Computed values

1. ZnPdRhHf [I-4m2, tetragonal]: DFT (LDA) volume 14.8 Å³/atom
2. CrB3 [R-3m, rhombohedral]: optB88-vdW formation energy -0.26 eV/atom
3. Al2Mg2CaSe6 [P1, triclinic]: DFT-HSE06 calculated smallest direct gap 2.901 eV
4. Rb2KAlF6 [P-3m1]: DD-r2SCANH+SOC calculated smallest direct gap 11.96 eV